Simulation summary

[HISS] TaPd2P2 (P-3m1, No. 164): theoretical bandgap energy = 0.0 eV
[r²SCAN+SOC] La6InAgZn4 (I4/mmm): theoretical bandgap energy = 0.0 eV
[PBEsol+DMFT] TiCoAgCu (F-43m, No. 216): theoretical bandgap energy = 0.0 eV
[M06-2X] AlB4N5 (I-4m2, No. 119): theoretical bandgap energy = 7.6 eV
[PBEsol] Sc2SeI4 (I4/mmm): theoretical bandgap energy = 0.0 eV
[HSE06] Ti4ZrMo3C4 (R3m, No. 160): theoretical bandgap energy = 0.0 eV
[N12-SX] As4S3O (P1, No. 1), -1.5% (001) biaxial strain: theoretical bandgap energy = 1.3 eV
[vdW-DF2] elemental silicon-III, -2.4% (001) biaxial strain: theoretical bandgap energy = 0.0 eV; vs experiment: unstrained Si (BC8, Ia-3): band gap = 0.03 eV (direct)
[LDA] Zr2TaIn (P4/mmm, No. 123): theoretical bandgap energy = 0.0 eV
[MS2] HfNbCSn (P63mc, No. 186): theoretical bandgap energy = 0.0 eV
[HSE06] Al3Ga2P3Se3 (Pmm2): theoretical bandgap energy = 1.8 eV
[PBEsol+DMFT] Ca3PdAs4 (Immm, No. 71): theoretical bandgap energy = 0.0 eV